{"formula": "bare W(110) slab", "case": "reaction MoO2Cl2 → MoO2Cl2* (between the inhibitors) at a full inhibitor layer of pyridine (bound by pyridine → C5H4N* + ½ H2; 4.7 per nm²), 1.48 nm² surface unit cell", "xc": "r2SCAN+rVV10", "remark": "not checked against measurements; the inhibitors move aside, over an unknown barrier", "reaction energy from the separated reactants to the adsorbed products [eV]": -1.96}
{"formula": "CH3CHCHCH2(a) → CH2CHCHCH2(a) + H(a) on the Ru(0001) facet", "xc": "RPBE//rev-vdW-DF2", "remark": "not checked against measurements", "reaction energy for separately adsorbed reactants and products [eV]": -0.21}
{"formula": "Ge(100)-(2×1):H with one H per dimer atom", "case": "etch step (*Ge)GeF3 + H2O(g) → *GeH + GeF3(OH)(g) (H2O breaking the last Ge-Ge back bond; once the site has reacted with 2 HF), 1.28 nm² supercell", "xc": "HSE06-D3(BJ)//r2SCAN+rVV10 with a ωB97M-V cluster correction", "remark": "not checked against measurements; may include the relief of strain in an etched pit", "E_rxn (non-interacting products minus non-interacting reactants) [eV]": 0.56, "ΔE (separated reactants → adsorbed products) [eV]": 0.09, "desorption energy of the gas-phase product [eV]": 0.47}
{"formula": "amorphous silicon nitride with 20 at.% incorporated H (SiN:H, simulated as Si44N62H26)", "case": "reaction Si-H + HBr → Si-Br + H2 of one molecule with one Si-H bond, one representative 1.48 Å bond, attacked Si coordinated by 1 H and 3 N, leaving H by 1 Si", "xc": "r2SCAN on r2SCAN+rVV10 geometries", "remark": "the same calculation in r2SCAN+rVV10 missed its lab check on reaction energies; the glass is a bond-switching model", "energy of reaction (referenced to the free gas and pristine glass, with the byproduct desorbed to the gas phase, negative when favorable) [eV]": 0.20}
{"formula": "reaction Mo((CH3)3CN)(NH2)* → Mo((CH3)3CN)(NH)* + H* on Mo/N-terminated β-Mo2N(001)", "xc": "r2SCAN+rVV10//rev-vdW-DF2", "remark": "this method puts whole depositions too far uphill; the program warned about an electronic state", "reaction energy for separately adsorbed reactants and products [eV]": 0.02}
{"formula": "bare Co(0001) slab", "case": "reaction Ru(EtCp)2 → Ru(EtCp)* + EtCp* (Ru(EtCp)2 = bis(ethylcyclopentadienyl)ruthenium), 0.84 nm² surface unit cell", "xc": "rev-vdW-DF2//r2SCAN+rVV10", "remark": "not checked against measurements", "reaction energy before product desorption, relative to the separated reactants, with the surface annealed [eV]": -1.90}
{"formula": "the reaction Zn(C2H5)2* → Zn(C2H5)* + C2H5* on Ir(111)", "xc": "r2SCAN+rVV10//rev-vdW-DF2", "remark": "this method puts whole depositions too far uphill", "reaction energy for separately adsorbed reactants and products [eV]": -0.47}
{"formula": "SiBr2I* → SiBrI* + Br* on the Si-terminated Mo3Si(110) surface", "xc": "RPBE//rev-vdW-DF2", "remark": "not checked against measurements", "reaction energy for separately adsorbed reactants and products [eV]": 0.03}
{"formula": "IrCl(ad) → Ir(ad) + Cl(ad) on IrSi(011) (Si termination, b < a < c)", "xc": "r2SCAN+rVV10//rev-vdW-DF2", "remark": "this method puts whole depositions too far uphill", "reaction energy for separately adsorbed reactants and products [eV]": 0.04}
{"formula": "step in which adsorbed CHCCHCHCCH and adsorbed O react to give adsorbed CHCCHCHCC and adsorbed OH on Mo(111)", "xc": "r2SCAN+rVV10//rev-vdW-DF2", "remark": "not checked against measurements", "reaction energy for separately adsorbed reactants and products [eV]": 0.33}
{"formula": "reaction SiF* + H* → HF* + Si* on Ru/Si-terminated CsCl-type RuSi(110)", "xc": "RPBE//rev-vdW-DF2", "remark": "not checked against measurements", "reaction energy for separately adsorbed reactants and products [eV]": 1.64}
{"formula": "α-AlF3(01-12) at the hexacoordinated surface site", "case": "ligand transfer F* + BCl3 → Cl* + BFCl2, which hands Cl to a top Al atom (originally bonded to 6 F; already with 2 Cl in place of as many F), surface unit cell of 1.92 nm²", "xc": "RPBE//r2SCAN+rVV10", "remark": "not checked against measurements; the product has a lower form", "energy of the separated products relative to the separated reactants [eV]": 1.41, "desorption energy (E_des) of the gas-phase product [eV]": -0.62}